DFT results

HSE06 run on HfPd5 in Cmmm, on the lattice of TiPd5 finished: density of states within about 0.2 eV of the Fermi level = 0.197 states/eV per atom